gaseous MoO2F⁻ (singlet, anion of: fluorodioxomolybdenum) was studied in ωB97X-D3(BJ), where its harmonic wavenumber (mode 1 of 6 in ascending order) equals 103 cm-1, its harmonic wavenumber (mode 2 of 6 in ascending order) equals 205 cm-1, its harmonic wavenumber (mode 3 of 6 in ascending order) equals 295 cm-1, its harmonic wavenumber (mode 4 of 6 in ascending order) equals 562 cm-1, its harmonic wavenumber (mode 5 of 6 in ascending order) equals 941 cm-1 and its harmonic wavenumber (mode 6 of 6 in ascending order) equals 1001 cm-1.
The boron–sulfur complex (B_Si–S_O) in alpha-quartz SiO2 (space group P3_221, #154) (charge +2, C1 symmetry, local vibrational mode: the highest of 2) was studied in PBEsol at r2SCAN's lattice (remark: its lab check passed, but had no case like this), where its harmonic wavenumber equals 1463 cm-1.
The oxygen–vacancy complex (O_N–V_Si) in β-Si3N4 (charge -3, Cs symmetry, local vibrational mode: the only one found about its light atoms, in a phonon gap) was studied in RPBE at r2SCAN's lattice (remark: its lab check passed, but had no case like this; further local modes may be missing; may lie within the host's longitudinal optical band), where its harmonic wavenumber equals 748 cm-1.
The band of the rock of NH2 bonded to Si (mixed with the rock of CH3 bonded to Si; 2 modes per cell) at the reacting site after the step N-H* + SiMe3(NMe2) → N-SiMe3* + HNMe2 on fully passivated Si(100)-2×1 with one NH2 on each dimer atom along one side of the row and one H on each along the other (in-plane cell area of 1.2 nm²) was studied in r2SCAN+rVV10 (remark: the product may have lower forms), where its harmonic wavenumber (intensity-weighted mean) equals 858 cm-1 and its harmonic wavenumber with D in place of H equals 636 cm-1.
The chlorine–hydrogen complex (Cl_C–H_i) in 4H-SiC (space group P6_3mc, #186) (4H polytype, charge +1, C1 symmetry, local vibrational mode: the 2nd highest of 3, a bend or wag of H across its bond to Si) was studied in PBEsol at r2SCAN's lattice, where its harmonic wavenumber equals 1358 cm-1.
The band of the O-H stretch of hydrogen-bonded OH bonded to two Al and Mo (the lower in wavenumber of 2 such; one mode per cell) at the reacting site after the step O-H* + MoOCl4 → O-MoOCl3* + HCl on hydroxyl-terminated α-Al2O3(0001) (15.3 μ-OH/nm²) (in-plane cell area of 1.4 nm²) was studied in r2SCAN+rVV10 (remark: such values missed their lab check in r2SCAN+rVV10; the product may have lower forms), where its harmonic wavenumber equals 3439 cm-1 and its harmonic wavenumber with D in place of H equals 2504 cm-1.
The band of the umbrella of CH3 bonded to C (one mode per cell) at the reacting site after the step O-H* + ZnEt2 → O-ZnEt* + C2H6 on hydroxylated (-111)-oriented monoclinic HfO2 surface with 2.3 × 10¹⁴ terminal and 2.3 × 10¹⁴ bridging OH per cm² (in-plane cell area of 1.3 nm²) was studied in rev-vdW-DF2 (remark: such values missed their lab check in r2SCAN+rVV10; the product may have lower forms), where its harmonic wavenumber equals 1348 cm-1.
gaseous SbO2Br⁺ (doublet, cation of: bromodioxoantimony) was studied in ωB97X-D3(BJ), where its harmonic wavenumber (mode 1 of 6 in ascending order) equals 118 cm-1, its harmonic wavenumber (mode 2 of 6 in ascending order) equals 135 cm-1, its harmonic wavenumber (mode 3 of 6 in ascending order) equals 158 cm-1, its harmonic wavenumber (mode 4 of 6 in ascending order) equals 319 cm-1, its harmonic wavenumber (mode 5 of 6 in ascending order) equals 685 cm-1 and its harmonic wavenumber (mode 6 of 6 in ascending order) equals 932 cm-1.